Simulation summary

When an O atom (bonded to 1 In, 1 Ga and 1 Zn; 3.19 Å from the defect) at interstitial H (charge +1; as a hydroxyl; nearest metals Zn at 2.5 Å, In at 2.6 Å, Ga at 2.9 Å, Zn at 2.9 Å and Zn at 3.1 Å) in amorphous InGaZnO4 (cooled at 3 K/ps) is calculated with HSE06 on r2SCAN geometries (remark: such values missed their lab check; a learned potential made the glass; includes a lasting rearrangement of the glass), the quadrupole coupling C_Q of ¹⁷O is 4.29 MHz.